{"compound": "hydrogen interstitial (H_i) in amorphous In-Hf oxide with In:Hf = 5:1", "system": "simulation cell of 155 atoms, sample ID 3", "method": "r2SCAN + transition-state theory", "remark": "a learned potential made the glass; not checked against measurements", "ratio of proton to deuteron diffusion coefficients at 100 °C": 2.7, "ratio of proton to deuteron diffusion coefficients at 200 °C": 2.0, "ratio of proton to deuteron diffusion coefficients at 300 °C": 1.8, "ratio of proton to deuteron diffusion coefficients at 400 °C": 1.7}
{"compound": "interstitial H in amorphous Sn-Zn oxide (Sn:Zn = 1:2)", "system": "154-atom sample no. 4", "method": "r2SCAN + transition-state theory", "remark": "a learned potential made the glass; not checked against measurements", "ratio of proton to deuteron diffusion coefficients at 100 °C": 2.9, "ratio of proton to deuteron diffusion coefficients at 200 °C": 2.3, "ratio of proton to deuteron diffusion coefficients at 300 °C": 2.0, "ratio of proton to deuteron diffusion coefficients at 400 °C": 1.8}
{"compound": "hydrogen interstitial (H_i) in amorphous In-Ga oxide with In:Ga = 2:1", "system": "simulation cell of 180 atoms, sample ID 5", "method": "r2SCAN + transition-state theory", "remark": "a learned potential made the glass; not checked against measurements", "ratio of proton to deuteron diffusion coefficients at 100 °C": 1.5, "ratio of proton to deuteron diffusion coefficients at 200 °C": 1.5}